Calculated properties

| compound | system | functional | remark | ΔE from the pre-impact slab and free projectile to the relaxed slab and everything that left it, at rest [eV] |
|---|---|---|---|---|
| initially bare Si(100), with buckled dimers (p(2×2)), after adding 10.2 Cl per nm² | one impact of a neutral 25 eV Ar atom, incident along the normal, aimed at a point 0.1 Å from the middle of the widest gap between the top atoms, on a line that passes 0.29 Å from Cl 1.1 Å below the top and 0.60 Å from Si 3.0 Å below the top, slab at 0 K | r²SCAN | not checked against measurements; one trajectory, not a mean | 4.35 |
| fluorinated monoclinic HfO2(-111), with 18.3 F per nm² | one impact of a neutral 25 eV Ar atom, incident along the normal, aimed at a point 0.1 Å from the highest Hf atom, on a line that passes 0.54 Å from F 1.8 Å above the top and 0.10 Å from Hf at the top, slab at 0 K | r²SCAN | not checked against measurements; one trajectory, not a mean | 1.23 |